## Rb₂U₃Se₈ [C2/m]
r²SCAN+rVV10 results
hole eff. mass (b direction): 0.45 m_e
hole effective mass along c: 23 m_e

## HfIr₂Zn [P4/mmm]
r2SCAN meta-GGA results
ΔE_f: -0.8 eV/atom

## Sc₄RhPt₂Zn [R-3m]
r2SCAN meta-GGA results
ΔE_f: -1.0 eV/atom

## Sr₂CuP₂ [C2/m]
r2SCAN meta-GGA results
bulk elastic modulus: 61 GPa

## Rb3K3CoF8 [R-3m]
HSE06 hybrid DFT results
size of the largest magnetic moment inside any cobalt atomic sphere: 2.68 μB

## CsCu₂BrCl₂ [P2₁/m]
r²SCAN+rVV10 shifted to the HSE06 gap results
refractive index in the long-wavelength limit: 1.86
ε_∞: 3.46
real part of the complex refractive index at 589 nm: 1.90
static electronic birefringence: 0.041
birefringence at 589 nm: 0.042
ν_d: 30

## Ca₂AgGa₂ [C2/m]
r2SCAN meta-GGA results
interband imaginary permittivity ε″ at 3 eV: 6.6
interband imaginary permittivity ε″ at 5 eV: 5.3

## Mo5NiIr4 [P4/mmm]
r2SCAN meta-GGA results
interband imaginary permittivity ε″ at 0.5 eV: 66
interband imaginary permittivity ε″ at 0.75 eV: 54
interband imaginary permittivity ε″ at 1 eV: 49
interband imaginary permittivity ε″ at 1.25 eV: 44
interband imaginary permittivity ε″ at 1.5 eV: 45
interband imaginary permittivity ε″ at 2 eV: 35

## Ca₂AtBr₃ [R-3m]
r²SCAN+rVV10 results
n(At 6p) per atom summed over filled states: 5.6
occupied At 6p band centre relative to the VBM: -0.63 eV
n(Br 4p) per atom summed over filled states: 5.7
occupied Br 4p band centre relative to the VBM: -1.92 eV

## cubic Sr₂CdWO₆
HSE06 hybrid DFT results
calculated bandgap energy: 4.5 eV

## Y₃MnIn₃Ge₂ [P-62m]
r²SCAN + spin-orbit coupling results
magnetocrystalline anisotropy constant: 0.32 MJ/m³
E_MAE: 0.41 meV per magnetic atom

## CuPtIrS₄ [Imma]
r2SCAN meta-GGA results
cell volume per atom: 17 Å^3/atom

## CrVS₃ [P2₁/m]
r2SCAN meta-GGA results
elastic constant C11: 117 GPa
elastic constant C12: 38.5 GPa
elastic constant C13: 38.6 GPa
elastic constant C22: 168 GPa
elastic constant C23: 44.5 GPa
elastic constant C33: 121 GPa

## Y3Mg3PtSi2 [P-62m]
r2SCAN meta-GGA results
elastic constant C11: 142 GPa
elastic constant C12: 37.2 GPa
elastic constant C13: 58.8 GPa
elastic constant C33: 137 GPa
elastic constant C44: 75.5 GPa

## PaTe₂Cl₂ [C2/m]
r²SCAN+rVV10 results
DOS at E_F with SOC: 0.51 per eV per atom

## Y₂NiCu₃Al₄ [P-4m2]
r2SCAN meta-GGA results
n(Y 4d) per atom summed over filled states: 2.1
DOS-weighted average of E − E_F over occupied Y 4d states: -2.17 eV
n(Ni 3d) per atom summed over filled states: 8.9
DOS-weighted average of E − E_F over occupied Ni 3d states: -1.88 eV
n(Cu 3d) per atom summed over filled states: 9.7
DOS-weighted average of E − E_F over occupied Cu 3d states: -3.64 eV

## La₆Ge₂Bi [Immm]
r2SCAN meta-GGA results
density of states at the Fermi level: 0.72 per eV per atom

## CuAu₆Al [Cmmm]
r2SCAN meta-GGA results
unscreened Drude plasma frequency ħω_p: 7.11 eV
minimum unscreened plasma energy over polarizations: 6.20 eV
localised surface plasmon Q factor (−ε_1/ε_2) for 633 nm light: 1.1
percentage of solar radiation absorbed by an opaque slab: 24 %
light transmittance τ_v of a 10 nm layer: 38 %
hyperbolic bandwidth: 0.00 eV

## Ti₃Rh₅ [Cmmm]
r2SCAN meta-GGA results
perceptual lightness L*: 80
CIE a*: 1
yellowness (b*): -3
metric chroma C*_ab: 3

## Sc₅Ru [C2/m]
r2SCAN meta-GGA results
n(Sc 3d) per atom summed over filled states: 1.8
DOS-weighted average of E − E_F over occupied Sc 3d states: -1.18 eV
n(Ru 4d) per atom summed over filled states: 7.5
DOS-weighted average of E − E_F over occupied Ru 4d states: -2.22 eV

## Mg₂InBi [P2₁/m]
r²SCAN+rVV10 results
intraband plasma frequency: 3.86 eV
root mean square (RMS) electron velocity on the Fermi surface: 7.08 ×10⁵ m/s
bulk resistivity × electron mean free path: 25.1 ×10⁻¹⁶ Ω m²
smallest intraband plasma frequency: 3.42 eV
largest principal plasma frequency: 4.35 eV
resistivity scaling figure of merit ρλ for the best axis: 20.7 ×10⁻¹⁶ Ω m²

## MgTaB₄ [P6/mmm]
r2SCAN meta-GGA results
calculated bandgap energy: 0.0 eV

## Ba₂Zn₅Ge [Cmcm]
r2SCAN meta-GGA results
n(Ba 5p) per atom summed over filled states: 6.0
DOS-weighted average of E − E_F over occupied Ba 5p states: -13.45 eV
n(Zn 3d) per atom summed over filled states: 10
DOS-weighted average of E − E_F over occupied Zn 3d states: -7.33 eV
n(Ge 4s) per atom summed over filled states: 1.8
DOS-weighted average of E − E_F over occupied Ge 4s states: -7.90 eV

## La2Zn4In3Al [P-4m2]
r2SCAN meta-GGA results
unscreened Drude plasma frequency ħω_p: 4.57 eV
minimum unscreened plasma energy over polarizations: 3.97 eV
lowest bulk plasmon energy: 12.35 eV
localised surface plasmon Q factor (−ε_1/ε_2) for 633 nm light: 0.07
percentage of solar radiation absorbed by an opaque slab: 41 %
light transmittance τ_v of a 10 nm layer: 20 %